* Sc₄PtIn₁₂ (Im3̄m): r²SCAN calculated band gap 0.00 eV
* YbHfRh₂ (P4/mmm): r²SCAN heat of formation -0.89 eV/atom